DFT results

Q: What does HSE12s give for monoclinic MgCd2ZnSO3 (Pm, no. 6) (under uniaxial strain of +1.6% in the [010] direction)?
A: The lowest q = 0 optical phonon frequency ν_opt (minus sign if imaginary) is 70.58 cm⁻¹.

Task: estimate the PET-MAD-S 1.6 (machine-learned potential) result for tetragonal calcium copper silicide (CaCuSi3) (I4mm, no. 107).
Answer: VRH shear modulus G 37.88 GPa, E_Hill 99.21 GPa, stiffness matrix element C11 113.7 GPa, stiffness matrix element C12 73.92 GPa, stiffness matrix element C13 62.33 GPa and stiffness matrix element C33 161.1 GPa

Task: estimate the DFT-r2SCAN result for trigonal MnPt2Ni9 intermetallic (P-3m1, no. 164).
Answer: near-Fermi-level density of states (DOS, window half-width ≈ 0.4 eV) 0.826 states/eV per atom, electron spin polarization in an energy window around E_F -60.29 %, highest phonon frequency at q = 0 for the cell used in the calculation 283.8 cm⁻¹, largest single-site spin moment (m_max) 3.806 Bohr magnetons and ΔH_mix relative to MnNi3 (Pm-3m) and PtNi3 (Pm-3m) -4.402 meV atom⁻¹

Q: What does SevenNet-0 (machine-learned potential) give for KLi2Bi (Pmmn)?
A: The θ_D from elastic constants is 155.5 K.